Computed values

formula & system & functional & remark & result \\
\hline
amorphous mixed oxide of indium, gallium and zinc in the atomic proportions 2:3:1 & In atom (bonded to 6 O; to 5 O without the defect; 2.66 Å from the defect) at interstitial H (charge -1; as a hydroxyl; nearest metals In at 2.6 Å, In at 2.7 Å, In at 2.7 Å, In at 2.8 Å and In at 2.9 Å) & HSE06 on r2SCAN geometries & such values missed their lab check, which had only other elements; a learned potential made the glass; it may ionize in a larger cell; metals trap two of the electrons, and in HSE06 such forms are almost never as stable as charge +1; includes a lasting rearrangement of the glass & indium-115 quadrupolar coupling C_Q 177 MHz \\
amorphous indium-gallium oxide (2:1 In:Ga) & In atom (bonded to 6 O at 2.07 to 2.26 Å), sample 7, generated by quenching, no defect introduced & r2SCAN & such values missed their lab check, which had only other elements; a learned potential made the glass; the sign means little, as η is near 1 & indium-115 quadrupolar coupling C_Q 143 MHz; quadrupolar asymmetry parameter ηQ 0.98 \\
amorphous indium-zinc oxide (2:1 In:Zn) & In atom (neighbours O at 2.05, 2.22, 2.22, 2.23 and 2.60 Å; H at 1.88 Å; nearest metal In at 3.18 Å; 1.88 Å from the defect) at an O vacancy holding one H (charge +1; as H on metal; the missing O was bonded to 3 In and 1 Zn; nearest metals In at 2.1 Å, In at 2.2 Å, In at 2.5 Å, Zn at 2.7 Å and In at 3.6 Å) & r2SCAN & such values missed their lab check, which had only other elements; a learned potential made the glass; includes a lasting rearrangement of the glass & indium-115 quadrupolar coupling C_Q -251 MHz; quadrupolar asymmetry parameter ηQ 0.36 \\
am-In2O3 & In atom (with a share of the trapped electrons; neighbours O at 2.14, 2.17 and 2.18 Å; H at 2.08 Å; nearest metal In at 2.85 Å; 1.69 Å from the defect) at an O vacancy holding one H (charge -1; as H on metal; the missing O was bonded to 3 In; nearest metals In at 1.7 Å, In at 1.9 Å, In at 2.2 Å, In at 3.3 Å and In at 3.7 Å) & LAK on r2SCAN geometries & such values missed their lab check, which had only other elements; a learned potential made the glass; the structure isn't a minimum in HSE06; it may ionize in a larger cell; metals trap two of the electrons, and in HSE06 such forms are almost never as stable as charge +1 & indium-115 quadrupolar coupling C_Q -260 MHz; quadrupolar asymmetry parameter ηQ 0.17 \\